First-principles data

formula  symmetry  case  functional  ΔE vs. competing-phase mixture (BEEF-vdW) [meV atom⁻¹]
Os-Al compound Os2Al3  I4/mmm, #139  compare: mixture  BEEF-vdW against the same mixture relaxed again  14